First-principles data

When Tl₃PbZrTe₄I in No. 76 is calculated with r²SCAN+rVV10, the shear modulus μ is 13 GPa and the Young modulus is 33 GPa.

When TlCu₃S₂ in No. 12 is calculated with r2SCAN, the shear modulus μ is 17 GPa and the Young modulus is 47 GPa.

When Al₂₀Si₄P₁₅ in No. 51 is calculated with r2SCAN, the shear modulus μ is 46 GPa and the Young modulus is 118 GPa.

When LiZr₂Rh₂CuSn₂ in No. 160 is calculated with r²SCAN+rVV10, the shear modulus μ is 49 GPa and the Young modulus is 132 GPa.

When Na2SbAsSeS3 in P1 is calculated with r²SCAN+rVV10, the shear modulus μ is 12 GPa and the Young modulus is 30 GPa.

When lithium aluminate (LiAlO₂) in No. 115 is calculated with r2SCAN, the shear modulus μ is 65 GPa and the Young modulus is 164 GPa.

We ran r2SCAN on SrLa2Nb2WO12 in C2/c and found that its shear modulus μ is 32 GPa and its Young modulus is 87 GPa.

We ran r2SCAN on Mn₂FeN₃ in No. 139 and found that its shear modulus μ is 117 GPa and its Young modulus is 295 GPa.

We ran r²SCAN+D4 on Pt₂Al₃O₆H in No. 164 and found that its shear modulus μ is 103 GPa and its Young modulus is 268 GPa.

We ran r²SCAN+U on NiPd₃O₆ in No. 55 and found that its shear modulus μ is 69 GPa and its Young modulus is 185 GPa.

We ran r²SCAN+rVV10 on Be₈SnTe₁₀ in No. 17 and found that its shear modulus μ is 34 GPa and its Young modulus is 83 GPa.

When HfTa₈MoGa₂ in No. 66 is calculated with r2SCAN, the shear modulus μ is 66 GPa and the Young modulus is 177 GPa.

We ran r2SCAN on IrP2 in P21/c and found that its shear modulus μ is 144 GPa and its Young modulus is 351 GPa.

When AlMoO₃ in No. 194 is calculated with r²SCAN+U, the shear modulus μ is 89 GPa and the Young modulus is 234 GPa.

When ordered GeSe₀.₅S₀.₅ in No. 11 is calculated with r²SCAN+rVV10, the shear modulus μ is 19 GPa and the Young modulus is 46 GPa.

When cubic perovskite KOsO₃ is calculated with r2SCAN, the shear modulus μ is 119 GPa and the Young modulus is 301 GPa.

When CaAu₂Ga₈ in No. 139 is calculated with PBEsol, the shear modulus μ is 19 GPa and the Young modulus is 51 GPa.

When LiZrPdIn in F-43m is calculated with r2SCAN, the shear modulus μ is 63 GPa and the Young modulus is 159 GPa.

Experiment gives WS2 (P63/mmc) a Young's modulus of 302.4 GPa (monolayer). We ran r²SCAN+rVV10 on tungsten disulfide (WS₂) in No. 157 and found that its shear modulus μ is 36 GPa and its Young modulus is 88 GPa.

We ran r2SCAN on chalcopyrite zinc germanium nitride and found that its shear modulus μ is 103 GPa and its Young modulus is 261 GPa.

When CaCu₂Si₂ in No. 139 is calculated with r²SCAN+rVV10, the shear modulus μ is 62 GPa and the Young modulus is 155 GPa.

When Cd₂Si₃Se₇S in No. 8 is calculated with r2SCAN, the shear modulus μ is 6 GPa and the Young modulus is 17 GPa.

When MgTi₃N₄ in No. 221 is calculated with PBEsol, the shear modulus μ is 205 GPa and the Young modulus is 491 GPa.

When AgCuIn₂S₄ in No. 4 is calculated with r2SCAN, the shear modulus μ is 21 GPa and the Young modulus is 56 GPa.

We ran r2SCAN on TaNb₂Sn in No. 131 and found that its shear modulus μ is 48 GPa and its Young modulus is 133 GPa.

We ran r²SCAN+U on Sm₂V₂O₇ in No. 227 and found that its shear modulus μ is 88 GPa and its Young modulus is 231 GPa.

When LiBaAlTe₃ in No. 63 is calculated with r2SCAN, the shear modulus μ is 13 GPa and the Young modulus is 33 GPa.

We ran r2SCAN on aluminum oxyfluoride (AlOF) in No. 31 and found that its shear modulus μ is 68 GPa and its Young modulus is 179 GPa.

When TlAu₃S₂ in No. 164 is calculated with PBEsol, the shear modulus μ is 7 GPa and the Young modulus is 18 GPa.

We ran r2SCAN on tricopper arsenide (Cu₃As) in No. 59 and found that its shear modulus μ is 32 GPa and its Young modulus is 88.9 GPa.

We ran r2SCAN on ScGaTi4Nb2O16 in P2 and found that its shear modulus μ is 81 GPa and its Young modulus is 216 GPa.

We ran r2SCAN on Cu₂SnS₂Cl₂ in No. 166 and found that its shear modulus μ is 13 GPa and its Young modulus is 34 GPa.